Simulation summary

At the HSE06 hybrid DFT level, a (110)-oriented surface of tetragonal Ni₂PdZn₃ in P4/mmm, no. 123 (5.9 Å film) (remark: doubtful) shows a work function of 4.38 eV. At the r2SCAN meta-GGA level, a (11-20)-oriented surface of trigonal Al₃NiPt in P3m1, no. 156 (8.2 Å film) shows a work function of 4.83 eV. At the r2SCAN meta-GGA level, the (10-11) surface of AlB2-type YB2 in P6/mmm (11.4 Å film) shows a work function of 3.19 eV. At the r2SCAN meta-GGA level, a (11-20)-oriented surface of trigonal Al₂C₂TaTi₃ in P3m1, no. 156 (7.6 Å film) shows a work function of 3.29 eV. According to r2SCAN meta-GGA, a (100) film of ZrMo4 (about 7 Å thick ({210} on the underlying cubic axes), with Cr for the outermost Mo) has a work function of 4.46 eV. According to DFT (PBEsol), the (110) surface of Au5Ag4Al in P4/mmm (8.3 Å film) has a work function of 4.73 eV. According to r²SCAN+SOC, the (110) surface of Li2PtAl in F-43m (8.5 Å film) has a work function of 3.93 eV. At the HSE06 hybrid DFT level, a (110) thin film of Au₂MgMn (about 9 Å thick) shows a work function of 4.14 eV.